First-principles data

r2SCAN+U predicts that Mn2Ta2O7 (manganese tantalum oxide) (space group C2/m) has a dE_g/dP of -60.1 meV/GPa, a computed volume deformation potential of the band gap aV of 5.54 eV, a computed direct-gap volume deformation potential aV of 3.87 eV, a volume dependence of the magnetic moment, ∂ln m/∂ln V of 0.04 and a bulk modulus of 92.2 GPa.
r2SCAN meta-GGA gives Mg5RhCu intermetallic (space group Cmcm) a spectral reflectance R(λ) at 450 nm of 64 %, a spectral reflectance R(λ) at 550 nm of 59 %, a spectral reflectance R(λ) at 633 nm of 65 % and a spectral reflectance R(λ) at 650 nm of 66 %.
r2SCAN meta-GGA gives K3LuIr2O9 (potassium lutetium iridium oxide) (space group P63/mmc) a principal EFG component Vzz at the Lu site of 6.10 ×10²¹ V/m², a lutetium electric field gradient (EFG) asymmetry parameter of 0.00, a magnitude of CQ(Lu) of 515 MHz and a highest zero-field quadrupole resonance frequency of the Lu nuclei of 110 MHz.
r2SCAN meta-GGA predicts that FeAcPH (space group P4/nmm) has an E_form of -0.86 eV per atom.